Simulation summary

Crystal & Space group & Case & Theory & Remark & Result \\
\hline
Ta-W-Mo compound Ta$_5$W$_6$Mo & Immm, #71 & - & HSEsol & - & density of states N(E) averaged over approximately E$_F$ ± 0.4 eV 0.549 states/eV per atom \\
Fe3Pd4Ni & C2/m & Co substituting for Fe (next to 4 Fe and 8 Pd), 1 in 12 & r2SCAN+rVV10 & - & density of states N(E) averaged over approximately E$_F$ ± 0.4 eV 0.671 states/eV per atom; spin polarization P close to the Fermi level -63.10 %; total spin moment per cell 46.77 μ_B; highest spin moment of any atom 3.482 μ_B \\
Mg-In compound Mg$_8$In & I4/mmm, #139 & neutral B interstitial, supercell of 27 atoms & LDA & - & density of states N(E) averaged over approximately E$_F$ ± 0.4 eV 0.336 states/eV per atom \\
Ag-Cu-Zn compound AgCu$_5$Zn$_4$ & P4/mmm, #123 & (110)-oriented surface, slab thickness = 4.2 Å & r²SCAN & doubtful: the cells may differ in a second way, such as a distortion that only some of them made, so their differences needn't come from the stated change & specific surface energy 1.20 J/m2 \\
Al$_4$As$_6$In$_4$NP & I$\bar{4}$2m, #121 & - & mBJ & - & hole effective mass m$_h$* harmonically averaged over directions 0.268 m0 \\
ordered GaP$_{0.6}$As$_{0.4}$ & C2, #5 & - & PET-OMat-S (machine-learned potential) & - & volume per atom 22.0 Å³ per atom \\
Sr$_4$Pd$_8$BiSb$_3$ (strontium palladium bismuth antimonide) & Fmm2, #42 & - & PBEsol & - & volume per atom 23.2 Å³ per atom \\
Ti$_4$NbGe$_3$ (titanium niobium germanide) & I4/mcm, #140 & (100)-oriented surface, slab thickness = 10.0 Å & PBEsol & - & density of states N(E) averaged over approximately E$_F$ ± 0.2 eV 0.980 states/eV per atom \\
Pb$_3$Se$_2$SnTe$_2$ & R3m, #160 & substitutional Sb on the Te site (next to 6 Pb), sublattice concentration 1/8 & HSE06 & doubtful: it includes the strain energy of another functional's geometry & substitution energy 1.50 eV \\
Hf$_2$Rh$_6$C (hafnium rhodium carbide) & Fm$\bar{3}$m, #225 & (111)-oriented surface, slab thickness = 18.3 Å & PBEsol & - & density of states N(E) averaged over approximately E$_F$ ± 0.2 eV 0.819 states/eV per atom \\
LiYF4 & I41/a & Sc substituting for Y, 1 in 4 & HSE06 & - & cell parameter a 5.129 Å; c-axis length 10.58 Å; mean dopant–neighbour distance over the 8 closest atoms 2.157 Å; relative change in volume per atom -3.281 % \\
Ba$_2$YPdO$_6$ (barium yttrium palladium oxide) & Fm$\bar{3}$m, #225 & neutral Ba self-interstitial, 40-atom cell, μ$_i$ = μ$_i$(pure element) & r²SCAN & - & formation energy E$_f$ 2.42 eV \\
Rh-Co-Pt compound RhCo$_3$Pt & - & (11$\bar{2}$0)-cut slab, approx. thickness 8 Å, Cu instead of the outermost Rh & HISS & - & net magnetic moment μ 1.43 μB/atom \\
MnCoB2 & Pmc21 & (010) surface, 4.0 Å film & PBEsol+DMFT & - & maximum long-time d-shell magnetic moment in the paramagnetic phase 3.611 μ_B; maximum instantaneous local moment of a d shell 3.758 μ_B \\
La-Al-Sn compound La$_3$Al$_2$Sn$_2$ & Immm, #71 & (100)-oriented surface, slab thickness = 8.8 Å & r²SCAN & - & mean nearest-neighbour distance 2.958 Å; slab thickness d between the centres of the outermost atoms 7.029 Å; shortest interatomic contact 2.591 Å \\
Hf3MnN & Cmcm & (110) surface, 6.2 Å film & r²SCAN & doubtful & density of states N(E) averaged over approximately E$_F$ ± 0.2 eV 0.575 states/eV per atom; spin polarization P close to the Fermi level 4.71 %; highest spin moment of any atom 3.973 μ_B \\
La-Pt-Ga compound La$_2$PtGa & P2$_1$/m, #11 & (010)-oriented surface, slab thickness = 6.5 Å & HSE06 & - & density of states N(E) averaged over approximately E$_F$ ± 0.2 eV 0.827 states/eV per atom \\
Sr-Au-Zn-Ga compound SrAu$_2$ZnGa & I$\bar{4}$m2, #119 & (100)-oriented surface, slab thickness = 12.9 Å & HSE06 & doubtful: it includes the strain energy of another functional's geometry & specific surface energy 0.85 J/m2 \\
Ba2NiO4 & I4/mmm & - & r²SCAN & - & cell parameter a 3.945 Å; c-axis length 13.04 Å; mass per unit volume 6.503 g/cm3; mean nearest-neighbour distance 2.144 Å; shortest interatomic contact 1.889 Å \\
Mg-Co-Zn compound MgCoZn$_{11}$ & P$\bar{1}$, #2 & neutral Zn vacancy defect (next to 1 Co, 2 Mg and 9 Zn), supercell of 26 atoms & HSE06 & - & density of states N(E) averaged over approximately E$_F$ ± 0.4 eV 0.252 states/eV per atom \\
Ba2Zn & I4/mmm & (110) surface, 8.6 Å film & PBEsol & - & WF 2.57 eV \\
Rb$_3$LuF$_6$ (rubidium lutetium fluoride) & C2/m, #12 & substitutional Cl on the F site (3-fold site), sublattice concentration 1/18 & r²SCAN & - & computed largest energy gap near the Fermi level 5.863 eV; computed highest occupied to lowest unoccupied eigenvalue gap 5.863 eV \\
B$_3$CNb$_8$ & C2/m, #12 & - & r²SCAN & - & E$_{form}$ -0.39 eV per atom \\
Mn-Ru-Co-Ga compound MnRuCoGa & F$\bar{4}$3m, #216 & (110)-oriented surface, slab thickness = 4.1 Å & PBEsol+DMFT & - & maximum long-time d-shell magnetic moment in the paramagnetic phase 4.011 μ_B; maximum instantaneous local moment of a d shell 4.091 μ_B \\
Nb-Ag compound Nb$_3$Ag$_2$ & I4/mmm, #139 & (110)-oriented surface, slab thickness = 9.5 Å & WC & doubtful: it includes the strain energy of another functional's geometry & specific surface energy 1.97 J/m2 \\
FeGaIr$_2$PdTi$_2$Zn & I2$_1$2$_1$2$_1$, #24 & - & PBEsol & - & volume per atom 13.6 Å³ per atom \\
BaLaTe$_2$ (barium lanthanum telluride) & R$\bar{3}$m, #166 & - & r2SCAN+rVV10 & - & E$_{form}$ -1.95 eV per atom \\
La-Y-Mn-Al compound LaYMn$_2$Al$_6$ & Fm$\bar{3}$m, #225 & - & r²SCAN & - & E$_{form}$ -0.24 eV per atom \\
Zr-Nb-Pd compound Zr$_2$NbPd & P4/mmm, #123 & neutral Nb-on-Pd antisite defect, supercell of 32 atoms & SOGGA & - & density of states N(E) averaged over approximately E$_F$ ± 0.4 eV 1.027 states/eV per atom \\
Y6Zn5Al & Cmmm & - & r²SCAN & - & E$_{form}$ -0.42 eV per atom \\
magnesium boron nitride (Mg$_3$BN$_3$) & P4/mmm, #123 & (110)-oriented surface, slab thickness = 10.9 Å & HSE12s & - & IP 4.28 eV \\
Ge$_2$NY$_4$ & I4/mmm, #139 & substitutional As on the Ge site, sublattice concentration 1/10 & r²SCAN & - & substitution energy -0.76 eV \\